Q: What does PET-OMAD-S (machine-learned potential) give for Cd2MgSSe2 in P-3m1?
A: The B$_{0}$ is 68 GPa.

Task: estimate the r2SCAN result for AgNi$_{2}$Mg$_{6}$ in #164.
Answer: B$_{0}$ 64 GPa

Q: What does PET-OMat-S (machine-learned potential) give for Co$_{4}$Nb$_{3}$Ge$_{4}$ in #71?
A: The B$_{0}$ is 187 GPa.

Task: estimate the r²SCAN+rVV10 result for RhSeBr in #156.
Answer: B$_{0}$ 37 GPa

Task: estimate the PET-OMat-S (machine-learned potential) result for NiW$_{2}$ in #140.
Answer: B$_{0}$ 274 GPa

Q: What does MACE-MPA-0 (machine-learned potential) give for PtPdTi$_{6}$ in #200?
A: The B$_{0}$ is 168 GPa.

Task: estimate the r2SCAN result for B$_{2}$SbAs in #115.
Answer: B$_{0}$ 120 GPa

Task: estimate the PET-OMat-S (machine-learned potential) result for TiRu4Al3 in P4/mmm.
Answer: B$_{0}$ 198 GPa